First-principles data

| compound | symmetry | case | method | remark | result |
|---|---|---|---|---|---|
| titanium cobalt germanide (TiCoGe) | #189 | +3.6% (0001) biaxial strain | HSE | doubtful | frequency of the lowest Γ-point optical mode (negative values denote imaginary frequencies) 95.95 cm-1 |
| Ag2CdSnS2Se2 | Fmm2 | - | PET-OMAD-S (machine-learned potential) | - | formation enthalpy -0.3 eV per atom |
| ScCoC2 | Amm2 | - | GGA-PBEsol | - | electronic DOS in a window of about ±0.2 eV centered on the Fermi energy 0.397 states/eV per atom; mean Fermi speed 2.716 10⁵ m/s; isotropic shear modulus μ (Hill approximation) 106.1 GPa; E_VRH 269.8 GPa; Poisson's ratio from the Hill-averaged bulk and shear moduli 0.272; speed of sound (longitudinal, polycrystalline) 8.076 km s⁻¹ |
| lanthanum tantalum arsenide (LaTaAs) | #129 | - | HSEsol | doubtful | electronic DOS in a window of about ±0.2 eV centered on the Fermi energy 0.675 states/eV per atom |
| bcc Ta | - | under uniaxial strain of -1.2% in the [111] direction | AM05+SOC | - | electronic DOS in a window of about ±0.2 eV centered on the Fermi energy 1.364 states/eV per atom; mean Fermi speed 5.920 10⁵ m/s; E(ε) − E(0) 1.320 meV per atom; uniaxial stress (+ tensile, − compressive) -2.081 GPa |
| KInP2S6 | #44 | - | r²SCANh | - | calculated band gap 2.2 eV |
| ordered Sn0.5Ge0.4Si0.1 | #44 | +2.25% shear deformation between [001] and [100] | GGA-PBEsol | - | electronic DOS in a window of about ±0.2 eV centered on the Fermi energy 0.097 states/eV per atom; E(ε) − E(0) 1.576 meV per atom; shear stress τ 0.793 GPa |
| Pb3CdSeTe3 | #38 | - | BLYP | doubtful: it relaxed to a cell whose proportions differ from the given one's by over 8% | average electron effective mass 0.24 m_e |